Computed values

SevenNet-l3i5 (machine-learned potential) gives monoclinic CoOsSb<sub>4</sub> (P2/m) (+1% (001) biaxial strain) a ΔE vs. the undeformed cell of 1.687 meV per atom and an average in-plane stress (tensile positive) of 1.244 GPa.
PET-OMat-S (machine-learned potential) predicts that a two-dimensional structure of PtSe<sub>2</sub> (biaxial in-plane strain ε = +1.5%) has a lowest zone-center optical phonon frequency (negative if imaginary) of 166.8 cm^-1.